DFT (r2SCAN) run on CrAs2O7 (C2) finished: formation energy from the elements = -1.47 eV per atom
DFT-PBE run on Heusler TiMnCo₂ finished: formation energy from the elements = -0.28 eV per atom
DFT (r2SCAN) run on Fe₅NiAs₆ (C2/m, No. 12) finished: formation energy from the elements = -0.10 eV per atom
r2SCAN+U run on VPoCl₆ (R3, No. 146) finished: formation energy from the elements = -1.13 eV per atom
hybrid DFT (HSE06) run on vaterite-type YBO₃ (C2/c, No. 15) finished: formation energy from the elements = -3.27 eV per atom
DFT (r2SCAN) run on Y4MnFe3O12 (P-1) finished: formation energy from the elements = -2.86 eV per atom
hybrid DFT (HSE06) run on K₃As (P6/mmm, No. 191) finished: formation energy from the elements = -0.31 eV per atom; vs measured: K3As (P63/mmc): formation enthalpy -186.2 kJ/mol (298 K)
DFT (r2SCAN) run on CaRu₂B₂ (I4/mmm, No. 139), spin-restricted finished: formation energy from the elements = -0.42 eV per atom
DFT (r2SCAN) run on Cs2S2O6 (P63mc) finished: formation energy from the elements = -1.78 eV per atom
DFT (r2SCAN) run on NaFeSiF₇ (Imma, No. 74) finished: formation energy from the elements = -3.05 eV per atom
r2SCAN+rVV10 run on BaCu2Sb2 (I4/mmm) finished: formation energy from the elements = -0.52 eV per atom
DFT (r2SCAN) run on CrTiO₄ (Pmn2₁, No. 31) finished: formation energy from the elements = -2.73 eV per atom
r2SCAN+rVV10 run on K₂SnBr₆ (P4/mnc, No. 128) finished: formation energy from the elements = -1.36 eV per atom; vs measured: K2SnBr6 (phase not stated): formation enthalpy -1218 kJ/mol (298 K)
DFT-PBE run on Dy₂SeS₂ (Pnma, No. 62) finished: formation energy from the elements = -2.00 eV per atom
r2SCAN+D4 run on HgBr4 (I4/m) finished: formation energy from the elements = -0.07 eV per atom
DFT (r2SCAN) run on CuSi₄P₃ (Cm, No. 8) finished: formation energy from the elements = -0.18 eV per atom
DFT-PBE run on Sc4Ir7Si6 (Im-3m) finished: formation energy from the elements = -1.05 eV per atom
r2SCAN+U run on NaNi₂MnO₆ (C2, No. 5) finished: formation energy from the elements = -1.36 eV per atom
r2SCAN+U run on AgNiF₆ (P1̄, No. 2) finished: formation energy from the elements = -1.48 eV per atom
DFT (r2SCAN) run on La₃Cu₄Sn₄ (Immm, No. 71) finished: formation energy from the elements = -0.59 eV per atom
r2SCAN+D4 run on NH₃Cl₂ (R3m, No. 160) finished: formation energy from the elements = -0.42 eV per atom
DFT (r2SCAN) run on EuSb2TeO8 (C2) finished: formation energy from the elements = -1.79 eV per atom
DFT (r2SCAN) run on KPrTe₂ (R3̄m, No. 166) finished: formation energy from the elements = -1.69 eV per atom
DFT (r2SCAN) run on Y₃Ni₄Si₄ (Immm, No. 71) finished: formation energy from the elements = -0.85 eV per atom
optB86b-vdW run on LiAu(OH)2 (Pccm) finished: formation energy from the elements = -1.04 eV per atom
DFT (r2SCAN) run on SrRhCuP₂ (P4/nmm, No. 129) finished: formation energy from the elements = -0.86 eV per atom
DFT (r2SCAN) run on Mg4Ir4SiC (C2), no spin finished: formation energy from the elements = -0.42 eV per atom
DFT (r2SCAN) run on GdRuGa₃ (Pm3̄m, No. 221) finished: formation energy from the elements = -0.60 eV per atom
DFT (r2SCAN) run on La₂W₂C₃ (C2/m, No. 12) finished: formation energy from the elements = -0.24 eV per atom
DFT (r2SCAN) run on Mn₂GaC MAX phase (P6₃/mmc, No. 194) finished: formation energy from the elements = -0.17 eV per atom
r2SCAN+U run on A-site-ordered perovskite LaCu₃Fe₄O₁₂ finished: formation energy from the elements = -1.62 eV per atom
r2SCAN+U run on VMoO5 (P4/n) finished: formation energy from the elements = -2.15 eV per atom